Within MACE-MPA-0 (machine-learned potential), O3 Pb1 Tl2 in Cmcm is found to have a lowest optical-branch frequency at the BZ center (negative for an imaginary mode) of -47.15 cm^-1.